* a free-standing (110) film of 6 cation layers cut from monoclinic (P21/c) HfO2, bare: r²SCAN+rVV10 (remark: not checked against measurements) mean bond length of O bound to 2 cations (at the surface) 1.98 Å, mean Bader charge of O bound to 2 cations (at the surface) -1.25 e, mean bond length of O bound to 3 cations (at the surface) 2.10 Å, mean Bader charge of O bound to 3 cations (at the surface) -1.31 e
* freestanding (100)-oriented brookite (Pbca) TiO2 film 6 cation layers thick, indexing cell 9.2 × 5.4 × 5.1 Å, biaxial strain: +2%, adsorbates: none: r²SCAN+rVV10 (remark: not checked against measurements) mean bond length of O bound to 2 cations (at the surface) 1.83 Å, mean Bader charge of O bound to 2 cations (at the surface) -1.06 e, mean bond length of O bound to 3 cations (at the surface) 1.95 Å, mean Bader charge of O bound to 3 cations (at the surface) -1.17 e